Computed values

Calculations on GeSi₉C₂ (space group P3m1, no. 156) with PBE yield a mean atomic volume of 18 Å^3/atom.
With r2SCAN, we obtain for Mo3AlC2 (space group P63/mmc) (-1.2% biaxial strain in the (0001) plane) a mean atomic volume of 12 Å^3/atom.